ωB97X predicts that AgBS2 (C2/c) (-3% biaxial strain in (001), no Poisson relaxation) has a computed minimum direct energy gap of 7.515 eV.
PBEsol gives Ni3PdZn8 (Pm-3m) a computed E_gap of 0.0 eV.
Experimentally, Ti2Zn (I4/mmm) has a = 3.04, c = 10.7 Å (MoSi2 type). r2SCAN gives MoSi2-type Ti2Zn a unit-cell parameter a of 3.024 Å, a lattice parameter c of 10.55 Å, a crystallographic density D_x of 5.548 g/cm^3 and an average nearest-neighbor distance ⟨d_NN⟩ of 2.747 Å.
HSE03 predicts that TiNH (F-43m) (sheared by +4.5% between the [001] and [110] axes) has a computed minimum direct energy gap of 1.396 eV, an energy difference ΔE with respect to the unstrained lattice of 2.119 meV atom⁻¹ and a shear stress of 1.952 GPa.